{"compound": "Hf2Ta4Al7", "space_group": "#166", "method": "DFT-r2SCAN", "cell volume per atom [Å^3/atom]": 16.8}